Calculated properties

* MgB2 [I41/amd]: r2SCAN+rVV10 ω_p,a 8.04 eV, ω_p (E ∥ b) 8.04 eV, c-axis plasma frequency 3.71 eV, highest Drude plasma frequency along any direction 8.04 eV
* Bi4InSe7 [P-3m1, No. 164]: r2SCAN+rVV10 ω_p,a 1.80 eV, ω_p (E ∥ b) 1.80 eV, c-axis plasma frequency 0.62 eV, highest Drude plasma frequency along any direction 1.80 eV
* In2Sn5Bi2 [C2/m]: r2SCAN+rVV10 ω_p,a 6.15 eV, ω_p (E ∥ b) 6.57 eV, c-axis plasma frequency 7.19 eV, highest Drude plasma frequency along any direction 7.44 eV
* Li2HgTl [P4/mmm]: r2SCAN+rVV10 ω_p,a 8.38 eV, ω_p (E ∥ b) 8.38 eV, c-axis plasma frequency 8.15 eV, highest Drude plasma frequency along any direction 8.38 eV
* 1T-LiTiSe2: r2SCAN+rVV10 ω_p,a 1.91 eV, ω_p (E ∥ b) 1.91 eV, c-axis plasma frequency 0.79 eV, highest Drude plasma frequency along any direction 1.91 eV
* InSn2Te3 [P-3m1, No. 164]: r2SCAN+rVV10 ω_p,a 3.65 eV, ω_p (E ∥ b) 3.65 eV, c-axis plasma frequency 4.21 eV, highest Drude plasma frequency along any direction 4.21 eV
* In3SbTe2 [Immm, No. 71]: r2SCAN+rVV10 ω_p,a 5.69 eV, ω_p (E ∥ b) 6.29 eV, c-axis plasma frequency 5.45 eV, highest Drude plasma frequency along any direction 6.29 eV
* PdAsSe [P213]: r2SCAN+rVV10 ω_p,a 3.61 eV, ω_p (E ∥ b) 3.61 eV, c-axis plasma frequency 3.61 eV, highest Drude plasma frequency along any direction 3.61 eV